Simulation summary

Q: What does PBE+D3(BJ) give for a sheet of W2MoS5Se [Cm] (2 layers)?
A: The m<sub>h</sub>* (harmonic average over directions) is 0.945 m0.